Simulation summary

## α-AlF3(11-20), reaction Al(acac)2* + F* → Al vacancy + AlF(acac)2(g) at a top Al atom (originally bonded to 5 F), 1.39 nm² cell
rev-vdW-DF2//r2SCAN+rVV10 results
remark: not checked against measurements; a state may be metastable
etch product desorption energy: 4.16 eV

## iridium (Ir) (Fm-3m), substrate-free layer, 0.77 nm thick, parallel to the (100) plane, 4 atomic layers thick, top surface covered by an ordered oxygen overlayer at 6.7 atoms nm⁻², T = 300 K, current ∥ [001]
RPBE on rescaled r2SCAN geometries results
remark: not checked against measurements
ballistic conductance per width G/W at -0.2 eV relative to the Fermi level: 15.3 G₀/nm
ballistic conductance per width G/W at -0.1 eV relative to the Fermi level: 15.0 G₀/nm
ballistic conductance per width G/W at +0.1 eV relative to the Fermi level: 13.8 G₀/nm
ballistic conductance per width G/W at +0.2 eV relative to the Fermi level: 13.6 G₀/nm

## the third transition state in the aqueous cleavage of the Si-H bond of Si(OSiH3)3-H (a cluster model of silicon's native oxide) by OH⁻ with N(CH3)4⁺, 3 further explicit waters, etchant at 1 mol/L, its parts already together, associative path; at this point: H transfer
ωB97M-V/SMD//B3LYP-D4 results
q_IAO(central Si): 1.93 e
q_IAO(leaving H): -0.65 e

## 4H-silicon carbide (P6_3mc), Ge atom occupying a C lattice site, 4H structure, uncharged defect at the h site of the C sublattice, mean over all directions
PBEsol (partly with r2SCAN force constants) + T-matrix and Boltzmann transport results
remark: the same calculation in r2SCAN missed its lab check
defect concentration for a 10% reduction in lattice thermal conductivity at 300 K: 1.8e+18 per cm³
defect concentration for a 50% reduction in lattice thermal conductivity at 300 K: 5e+19 per cm³

## gas-phase dissociative electron attachment e⁻ + RuMeCl → RuMe⁻ + Cl
ωB97M-V//ωB97X-D3(BJ) results
remark: not checked against measurements; a ground state's spin is unsure; spin-contaminated
minimum energy thermochemically required for the reaction at 0 K: 2.96 eV

## CHC* dissociation into CH* and C* on Ru(0001) with 3.9 preadsorbed N atoms per nm², cell cross-section 1.02 nm^2
harmonic transition-state theory on r2SCAN+rVV10//rev-vdW-DF2 results
remark: the same calculation in rev-vdW-DF2 missed its lab check on clean surfaces' barriers; the layer rearranges into a higher form than its reference, and a lower one may exist; the search may have missed a lower arrangement of the layer
log10 of the forward rate constant in s⁻¹ at 200 °C: -0.1
log10 of the forward rate constant in s⁻¹ at 300 °C: 2.2
log10 of the forward rate constant in s⁻¹ at 400 °C: 3.8
base-10 logarithm of the per-site reverse rate constant in s⁻¹ at 300 °C and unit coverages: 4.9

## the gas-phase ion-pair formation e⁻ + BCl3(py) → BCl3⁻ + pyridine⁺ + e⁻, py: pyridine
r2SCAN-D4//ωB97X-D3(BJ) results
remark: not checked against measurements
minimum energy thermochemically required for the reaction at 0 K: 9.26 eV

## the aqueous conversion of [Co(C2H3O3)(H2O)4]⁺ (octahedral, quartet, ligand bound by 1 alcohol OH and 1 carboxyl O, protonated at coordinated alcohol O) to [Co(C2H3O3)(H2O)5]⁺ (octahedral, quartet, ligand bound by 1 carboxyl O, protonated at alcohol O), balanced by liquid water; ligand, in any protonation state: glycolate
PBE0-D3(BJ)/SMD//B3LYP-D4 with no outer waters results
remark: not checked against measurements
standard ΔG at 25 °C: 0.0 kJ/mol

## a-In–Ga–Zn–O with cation ratio In:Ga:Zn = 10:1:1, O atom (bonded to 4 In at 2.16 to 2.41 Å), melt-quench model no. 2, without defects
DFT (r2SCAN) results
remark: such values missed their lab check; a learned potential made the glass
¹⁷O quadrupolar coupling constant C_Q: -1.44 MHz
asymmetry parameter η of the electric field gradient tensor: 0.84

## the 180° domain wall on (10-10) in wurtzite Al0.926Mg0.037Hf0.037N, the zigzag inversion boundary IDB*, one random arrangement of 216 sites
r2SCAN+rVV10 results
remark: not checked against measurements
domain wall energy: 232 mJ/m²
mean ΔEDW,mig (flat wall, single step): 482 mJ/m²

## w-Al0.67Sc0.33N with 12.5% Ge and 4.17% compensating vacancies on the cation sublattice, zero stress, one Al24Sc16Ge6N48 special quasirandom structure (SQS)
DFT (LDA) results
remark: not checked against measurements
cell length a: 3.252 Å
c-axis lattice parameter: 4.955 Å

## interstitial H near the interface of nitrided SiO2 on 4H-SiC(11-20), 6.8 Å into the 4H-SiC from interface 2, bonded to 1 C at charge +1, bonded to 4 Si at charge -1
DFT (r2SCAN) results
remark: one site in one model; shallow levels aren't counted
q(EF = E_VBM), 4H-SiC: 1 e
q at EF = E_CBM (4H-SiC): -1 e